Computed values

We ran r2SCAN+rVV10 on the band of the rock of NH2 bonded to Si (7 modes per cell) at the reacting site before the step N-H* + MoF6 → N-MoF5* + HF on β-Si3N4(0001) with 6.0 NH2 and 6.0 NH per nm² (1.5 nm² cell) (remark: such values missed their lab check in r2SCAN+rVV10) and found that its min. harmonic freq. in the band is 847 cm⁻¹, its position of the band's highest-lying mode in the harmonic approximation is 910 cm⁻¹, its harmonic frequency ω seen with the IR field perpendicular to the surface plane is 859 cm⁻¹ and its ω_harm (E ∥ surface) is 871 cm⁻¹.